First-principles data

Compound	Symmetry	Case	Functional	Remark	Result
sixfold-coordinated site on ScF3(100)	-	ligand transfer F* + SiCl4 → Cl* + SiFCl3, which hands Cl to a top Sc atom (originally bonded to 6 F), lateral cell area of 1.62 nm²	HSE06-D3(BJ)//r2SCAN+rVV10	not checked against measurements	energy of the deepest minimum found relative to the separated reactants -1.23 eV; ΔE_rxn from the most strongly bound state found to the separated products 0.84 eV
HfSiO4	I41/amd	N on O's site next to Y on Hf's site, charge 0, Cs symmetry	PBEsol at r2SCAN's lattice	-	N–Si bond length at the defect 1.743 Å
ZrSi2	Cmcm, No. 63	nickel diffusing by the vacancy mechanism, Si-site substitution with a V_Si partner, c < a < b setting	r²SCAN	-	Bader charge on Ni at the saddle point -0.63 e; transition-state nickel magnetic moment 0 μ_B; transition-state relaxation volume -2.2 Å³; d_min(Ni-Si) at the TS 2.23 Å; d_min(Ni-Zr) at the TS 2.70 Å
anatase-type TiO2 containing 1 oxygen vacancy and 2 Ti-site Nd for every 16 formula units	-	most stable of the configurations tested, unstressed P1 structure, axes as in ideal anatase with a ≤ b, single-domain constant-strain values at 0 K	r2SCAN+rVV10 with PBEsol's Born charges and ε∞	this method missed its lab check; the anatase cell is partly reconstructed; functionals give different space groups; the cell is polar, so this may be a frozen ferroelectric's response	average static dielectric constant 42.2; static dielectric constant along a 62.1; static dielectric constant along b 40.2
amorphous gallium zinc oxide with an atomic Ga:Zn ratio of 2:1	-	O atom (bonded to 3 Ga; 3.14 Å from the defect) at an O vacancy (charge 0; the missing O was bonded to 2 Ga and 1 Zn; nearest metals Ga at 1.4 Å, Ga at 1.7 Å, Zn at 2.1 Å, Ga at 3.5 Å and Ga at 3.8 Å)	LAK on r2SCAN geometries	such values missed their lab check; a learned potential made the glass	¹⁷O NMR quadrupolar coupling parameter C_Q 4.58 MHz
MoSi2	I4/mmm, No. 139	decohesion at a (001) layer of antimony atoms substituting for silicon, C11b structure, Sb sheet of 2.44 nm⁻² or 1 per 4 primitive surface cells, uncharged cell, fracture plane between atomic layers spaced 1.33 Å, Si outermost on each face, relaxed cleaved surface carrying the Sb	r²SCAN	-	q_Bader(Sb) 0.01 e; closest Sb-Mo contact 2.905 Å; height h_Sb above the highest host surface atom 0.57 Å
GaN	-	Be_Ga–Mn_Ga complex, charge -1, spin 2, about Cs symmetry, nucleus: Ga with 4 N at 1.93 to 1.97 Å, 3.13 Å from the atom with the most spin, mean of 2 alike	DD-PBE0 on HSE06 geometries	the isotropic part lacks core polarization	⁶⁹Ga isotropic hyperfine coupling 16.7 MHz; axial hyperfine coupling constant b of ⁶⁹Ga (with A∥ = a + 2b) 1.05 MHz
bare monoclinic-phase ZrO2 (-111) substrate	-	Zr atom (bonded to 3 N, H and 5 C, and to O of the surface) of intact adsorbed ZrCp(NMe2)3, θ = 0.75 nm⁻²	r2SCAN ΔSCF on r2SCAN+rVV10 geometries	not checked against measurements; less sure for a transition metal in a compound	Zr 3d5/2 core-level shift (CLS) vs. gas-phase CpZr(NMe2)3 Zr bonded to 3 N and 5 C 1.38 eV; initial-state part of the Zr 3d5/2 shift (relative to Zr bonded to 3 N and 5 C in gaseous ZrCp(NMe2)3) 2.53 eV; final-state (screening) part of the Zr 3d5/2 shift (relative to Zr bonded to 3 N and 5 C in gaseous ZrCp(NMe2)3) -1.15 eV